Relaxed structures from a DFT study of C at the Σ3 (112)[1-10] symmetric tilt grain boundary (coherent twin) in bcc W

They can include metastable forms and reference structures, such as a clean host or a free molecule. Learned potentials proposed many of the starting structures, and made any amorphous part.

A bicrystal and its third vector (CW120), relaxed in r2SCAN:
121
Lattice="8.9633 0 0 4.4816 8.2333 0.0002 0 0.0005 26.1316" pbc="T T T"
W 4.478 0.48 0
W 8.962 0.48 0
W 4.479 3.224 0
W 8.961 3.224 0
W 4.479 5.969 0
W 8.961 5.969 0
W 2.238 2.289 1.372
W 6.72 2.286 1.372
W 6.72 5.031 1.37
W 11.202 5.031 1.371
W 6.72 7.777 1.37
W 11.202 7.776 1.372
W 4.48 1.379 2.633
W 8.96 1.379 2.633
W 4.479 4.123 2.633
W 8.961 4.123 2.633
W 4.48 6.867 2.632
W 8.96 6.867 2.632
W 2.238 0.449 3.934
W 6.72 0.449 3.932
W 2.238 3.192 3.931
W 6.72 3.193 3.934
W 6.72 5.936 3.934
W 11.202 5.938 3.934
W 4.48 2.28 5.221
W 8.96 2.28 5.221
W 4.479 5.026 5.221
W 8.961 5.026 5.221
W 4.479 7.771 5.221
W 8.961 7.771 5.221
W 2.238 1.369 6.514
W 6.72 1.371 6.523
W 2.238 4.112 6.519
W 6.72 4.114 6.521
W 6.72 6.856 6.518
W 11.202 6.862 6.517
W 4.48 0.456 7.815
W 8.96 0.456 7.815
W 4.48 3.205 7.815
W 8.96 3.205 7.815
W 4.477 5.947 7.815
W 8.963 5.947 7.815
W 2.239 2.28 9.106
W 6.72 2.29 9.116
W 6.72 5.034 9.11
W 11.202 5.049 9.091
W 6.72 7.766 9.085
W 11.202 7.786 9.112
W 4.482 1.364 10.403
W 8.959 1.364 10.403
W 4.489 4.113 10.403
W 8.951 4.113 10.403
W 4.484 6.852 10.416
W 8.956 6.852 10.416
W 2.239 0.417 11.643
W 2.239 3.323 11.576
W 6.72 0.464 11.689
W 6.72 3.184 11.7
W 6.72 5.916 11.69
W 11.202 5.982 11.678
C 2.238 1.925 13.066
W 4.44 2.201 13.065
W 9 2.201 13.065
W 4.47 4.996 13.065
W 8.97 4.996 13.065
W 4.462 7.691 13.065
W 8.979 7.691 13.065
W 6.72 0.465 14.442
W 6.72 3.185 14.432
W 6.72 5.917 14.442
W 2.239 0.418 14.489
W 11.202 5.983 14.454
W 2.239 3.323 14.555
W 4.482 1.364 15.728
W 8.959 1.364 15.728
W 4.489 4.113 15.728
W 8.952 4.113 15.728
W 4.484 6.853 15.715
W 8.956 6.853 15.715
W 2.239 2.281 17.025
W 6.72 2.291 17.016
W 6.72 5.035 17.021
W 11.202 5.049 17.04
W 6.72 7.766 17.047
W 11.202 7.787 17.019
W 4.48 0.456 18.316
W 8.96 0.456 18.316
W 4.48 3.205 18.316
W 8.96 3.205 18.316
W 4.477 5.948 18.317
W 8.963 5.948 18.317
W 2.238 1.37 19.617
W 6.72 1.372 19.608
W 2.238 4.112 19.612
W 6.72 4.115 19.611
W 6.72 6.857 19.614
W 11.202 6.863 19.614
W 4.48 2.281 20.91
W 8.96 2.281 20.91
W 4.479 5.027 20.91
W 8.961 5.027 20.91
W 4.479 7.772 20.91
W 8.961 7.772 20.91
W 2.238 0.45 22.197
W 6.72 0.449 22.199
W 2.238 3.193 22.2
W 6.72 3.194 22.197
W 6.72 5.937 22.197
W 11.202 5.938 22.197
W 4.48 1.38 23.498
W 8.96 1.38 23.498
W 4.479 4.124 23.498
W 8.961 4.124 23.498
W 4.48 6.868 23.499
W 8.96 6.868 23.499
W 2.238 2.29 24.759
W 6.72 2.287 24.759
W 6.72 5.032 24.761
W 11.202 5.032 24.76
W 6.72 7.778 24.761
W 11.202 7.777 24.759

A bicrystal and its third vector (CW60), relaxed in r2SCAN:
61
Lattice="4.4816 2.7444 0 -4.4816 5.4888 0 0 -0.0002 26.1739" pbc="T T T"
W -0.005 0.481 0
W 0 3.225 0
W -0.001 5.97 0
W 2.239 2.288 1.371
W -2.241 5.032 1.37
W 2.239 5.031 1.369
W -0.001 1.38 2.63
W -0.002 4.124 2.63
W 0.001 6.869 2.631
W -2.242 3.195 3.932
W 2.24 3.197 3.929
W -2.243 5.941 3.93
W -0.001 2.286 5.219
W 0 5.031 5.217
W -0.001 7.774 5.217
W 2.242 1.374 6.51
W -2.242 4.119 6.512
W 2.241 4.118 6.517
W 0.001 0.463 7.809
W 0 3.206 7.81
W -0.001 5.947 7.81
W 2.245 2.287 9.104
W -2.241 5.031 9.087
W 2.24 5.05 9.093
W 0.007 1.376 10.398
W -0.009 4.12 10.412
W 0.003 6.857 10.407
W 2.249 3.32 11.591
W -2.235 3.223 11.703
W -2.247 5.911 11.659
C 2.233 1.925 13.087
W 0.053 2.175 13.087
W 0.031 4.936 13.087
W -0.062 7.628 13.087
W -2.235 3.222 14.472
W -2.247 5.91 14.516
W 2.249 3.32 14.584
W 0.007 1.376 15.777
W -0.009 4.119 15.763
W 0.003 6.856 15.767
W 2.244 2.286 17.071
W -2.242 5.03 17.088
W 2.24 5.049 17.082
W 0.001 0.462 18.366
W 0 3.205 18.365
W -0.001 5.946 18.365
W 2.242 1.373 19.664
W -2.242 4.118 19.662
W 2.241 4.117 19.658
W -0.001 2.285 20.955
W 0 5.03 20.958
W -0.001 7.773 20.958
W -2.242 3.194 22.243
W 2.239 3.196 22.245
W -2.243 5.94 22.245
W -0.001 1.38 23.545
W -0.002 4.124 23.544
W 0.001 6.868 23.544
W 2.239 2.287 24.803
W -2.242 5.031 24.805
W 2.239 5.03 24.805

A bicrystal and its third vector (CW20), relaxed in r2SCAN:
21
Lattice="4.4816 0 0 0 2.7444 0.0001 -0.0001 0.0007 26.4246" pbc="T T T"
W 4.48 0.49 0
W 2.239 2.298 1.366
W 4.48 1.389 2.631
W 2.239 0.465 3.932
W 4.48 2.294 5.221
W 2.238 1.383 6.514
W 4.479 0.461 7.813
W 2.238 2.298 9.093
W 4.479 1.389 10.42
W 2.238 0.515 11.657
C 2.238 1.884 13.213
W 4.479 1.993 13.211
W 2.238 0.514 14.768
W 4.479 1.388 16.004
W 2.238 2.296 17.331
W 4.479 0.46 18.611
W 2.238 1.381 19.91
W 4.479 2.292 21.203
W 2.239 0.463 22.492
W 4.48 1.387 23.793
W 2.239 2.296 25.058
